Simulation summary

DFT-HSE06 gives a normally bonded Si-Si pair close to the interface in SiO₂-on-Si(001) model 2 (1.9 Å into the Si from interface 1, total charge 0, reaction: Si-Si + HF → Si-F + H-Si) (remark: one path at one site in one model; an end point may not be fully relaxed; not checked against measurements) a back-reaction barrier, Eb,rev of 2.47 eV.
r²SCAN+rVV10 predicts that the reaction O-H* + Ga(NMe2)3 → O-Ga(NMe2)2* + HNMe2 (first ligand exchange) on hydroxylated α-Al2O3(0001), with 15.3 bridging OH per nm² (1.37 nm² cell) (remark: this method missed its lab check on barriers; a lower path may exist; other bonds change too) has a reverse barrier height measured from the adsorbed product state of 0.69 eV and an overall Ea (max. rise from any state to a later state, incl. desorption) of 0.77 eV.
HISS predicts that a dangling bond on a Ga atom back-bonded to two As and one O, near the interface between Al₂O₃ and In₀.₅Ga₀.₅As(001) terminated by cations (0.5 Å into the In0.5Ga0.5As from interface 1, the upper cation-terminated (001) face of In0.5Ga0.5As against Al2O3, total charge 0, reaction: among the atoms of Ga• + NH3, a step that breaks N-H and forms Ga-H and Al-O) (remark: one path at one site in one model; a more direct path may be much lower; an end point may not be fully relaxed; the path dips below its end; the products have a lower arrangement; not checked against measurements) has a back-reaction barrier, Eb,rev of 0.34 eV.
r²SCAN+rVV10 gives the etch step (*Si)(*SiH)2Si(OH) + H2O(g) + NH3(g) → (*SiH)2Si(OH)2 + *SiH + NH3(g) (H2O breaking the Si-Si back bond, with NH3 as the proton's relay) on H-Si(110) surface with each top Si atom singly terminated (1.25 nm² cell) (remark: this method missed its lab check on barriers; a higher saddle may lie on the way; the saddle covers only a later part of the step; the saddle covers only part of the step) an activation energy of the reverse reaction starting from the adsorbed products of 1.30 eV.